Calculated properties

Si(110), with one H on each top Si atom, then modified (added HF: 2.4 per nm²), recoil ejection of SiF3 from the surface, kick along the outward normal to the group SiF3 as a whole, which has 1 Si-Si bond to the surface and whose Si lies 0.95 Å below the highest atom, 1.25 nm² cell at 0 K, one trajectory after a recoil of 5.433 eV / r²SCAN molecular dynamics / vertical displacement of SiF3 at 14.8 fs: 0.51 Å / vertical displacement of SiF3 at 31.3 fs: 1.02 Å / vertical displacement of SiF3 at 50.8 fs: 1.53 Å / vertical displacement of SiF3 at 73.3 fs: 2.02 Å / vertical displacement of SiF3 at 101.8 fs: 2.50 Å